Computed values

compound; case; theory; remark; shortest bond from adsorbate O to surface Si [Å]
HCHO on the bare (010) surface of orthorhombic NiSi (Pnma, b the shortest lattice parameter); molecular adsorption, coverage 0.89 nm⁻²; RPBE; "the thin slab distorts; the surface is metastable, as it has a lower form"; 1.69